Simulation summary

We ran DFT (r2SCAN) on CsBaTa2S6 in P-3m1 and found that its total magnetic moment per atom is 0.00 μB per atom.
When K2Fe2O5 in C2/m is calculated with DFT (r2SCAN), the total magnetic moment per atom is 0.00 μB per atom.
When CsCd3ScS5 in R3m is calculated with DFT (r2SCAN), the total magnetic moment per atom is 0.00 μB per atom.
When Hf3NiCu2Al3 in P-62m is calculated with DFT (r2SCAN), the total magnetic moment per atom is 0.00 μB per atom.
We ran DFT (r2SCAN) on D019 WIr3 and found that its total magnetic moment per atom is 0.00 μB per atom.
We ran r2SCANh on ramsdellite TiO2 in Pnma and found that its total magnetic moment per atom is 0.00 μB per atom.
When MgMnSe2 in I-42d is calculated with DFT (LDA), the total magnetic moment per atom is 0.00 μB per atom.
When NaYF4 in P3 is calculated with r2SCAN0, the total magnetic moment per atom is 0.00 μB per atom.
When Cs2CuGaCl6 in R3m is calculated with r2SCAN+rVV10, the total magnetic moment per atom is 0.00 μB per atom.
When LuIn3 in Pm-3m is calculated with DFT (r2SCAN), the total magnetic moment per atom is 0.00 μB per atom.
When U3Rh3Ga8 in Imm2 is calculated with DFT (r2SCAN), the total magnetic moment per atom is 0.00 μB per atom.
When Sr4ScSbS4 in I4/m is calculated with vdW-DF3-opt2, the total magnetic moment per atom is 0.00 μB per atom.
We ran DFT (r2SCAN) on LuPdGe in Pnma and found that its total magnetic moment per atom is 0.00 μB per atom.
We ran DFT-PBE on CrOsB8 in P2_12_12 and found that its total magnetic moment per atom is 0.00 μB per atom.
We ran hybrid DFT (HSE06) on KAlH4 in C2/c and found that its total magnetic moment per atom is 0.00 μB per atom.
We ran r2SCAN+rVV10 on BiPtI in P42/mmc and found that its total magnetic moment per atom is 0.00 μB per atom.
We ran DFT-PBE on Sc5Sn3 in P6_3/mcm and found that its total magnetic moment per atom is 0.00 μB per atom.
When Na3VO2F4 in Pc is calculated with DFT (r2SCAN), the total magnetic moment per atom is 0.00 μB per atom.
We ran r2SCAN+rVV10 on RbNa3Pt2C4 in P2_1/m and found that its total magnetic moment per atom is 0.00 μB per atom.
We ran DFT-PBE on Be2H2S3O12 in C2 and found that its total magnetic moment per atom is 0.00 μB per atom.
We ran r2SCAN+rVV10 on NaSrBiO3 in P3_1 and found that its total magnetic moment per atom is 0.00 μB per atom.
When ScWB4 in P6/mmm is calculated with DFT (r2SCAN), the total magnetic moment per atom is 0.00 μB per atom.
When Li4Br3Cl in I-42m is calculated with r2SCANh, the total magnetic moment per atom is 0.00 μB per atom.
We ran DFT (r2SCAN) on La2Al3I12Br3 in R3 and found that its total magnetic moment per atom is 0.00 μB per atom.